DFT results

clean Ru(0001) surface, reaction MoCl5 → MoCl4* + Cl* at a full inhibitor layer of acetic acid (bound by AcOH → C2H3O2* + ½ H2; 7.6 per nm²), cell footprint 1.57 nm²; optB88-vdW//r²SCAN+rVV10 (remark: not checked against measurements; the adsorbed precursor is ionized, so this holds only at about one per cell; the inhibitors move aside, over an unknown barrier); activation energy from the adsorbed state 2.37 eV